First-principles data

Calculations on CrH₆K₃O₆ in #167 with r2SCAN+U yield a formation energy of -1.55 eV per atom.